First-principles data

1. the gas-phase reaction ZrCp2(OH)2 → ZrCp2(OH) + OH: PBE0-D3(BJ) reactant Zr-O distance to the leaving group 1.990 angstrom, summed Wiberg-Mayer bond order to the departing ligand 0.91, compliance-based force constant of the bond that breaks 260 N/m, Q_Bader(L), L = leaving ligand, reactant geometry -0.67 e, electronic dissociation energy to unrelaxed fragments 482 kJ/mol
2. gas-phase reaction Zr(NMe2)3(OH) → Zr(NMe2)3 + OH: PBE0-D3(BJ) reactant Zr-O distance to the leaving group 1.956 angstrom, summed Wiberg-Mayer bond order to the departing ligand 0.91, compliance-based force constant of the bond that breaks 260 N/m, Q_Bader(L), L = leaving ligand, reactant geometry -0.71 e, electronic dissociation energy to unrelaxed fragments 546 kJ/mol